DFT results

With RPBE, we obtain for a single Rh adatom at a close-packed step of Cu(100) (remark: the same calculation in r2SCAN+rVV10 missed its lab check on metal adatoms; the adatom is metastable, as it's lower once it enters or rearranges the surface) an adsorption energy at the step's foot, from the free atom (negative if bound) of -4.007 eV.
Calculations on a lone molybdenum adatom at a close-packed step on Mo(110) whose edge has cobalt in every second site with DFT (PBEsol) (remark: the same calculation in r2SCAN+rVV10 missed its lab check on metal adatoms; the added element's arrangement is assumed) yield an adsorption energy at the step's foot, from the free atom (negative if bound) of -6.490 eV.
With DFT (PBEsol), we obtain for an Al monomer at a B step, the kind with triangular microfacets, on Al(111) (remark: the same calculation in r2SCAN+rVV10 missed its lab check on metal adatoms) an adsorption energy at the step's foot, from the free atom (negative if bound) of -3.538 eV.
With DFT (PBEsol), we obtain for a single Rh adatom at an Co-substituted B-type step of Rh(111), with every second edge atom replaced by Co (remark: the same calculation in r2SCAN+rVV10 missed its lab check on metal adatoms; the added element's arrangement is assumed) an adsorption energy at the step's foot, from the free atom (negative if bound) of -5.971 eV.